Computed values

HSE predicts that S substituting for Sb in Na4Ag2PSb in Amm2 (1 in 4) has a calculated largest E<sub>g</sub> near the Fermi energy of 1.071 eV and a calculated gap between the highest occupied and lowest unoccupied levels of 0.000 eV. GGA-PBEsol gives Ca5Se4Te in I4/m a calculated largest E<sub>g</sub> near the Fermi energy of 1.737 eV and a calculated gap between the highest occupied and lowest unoccupied levels of 1.737 eV.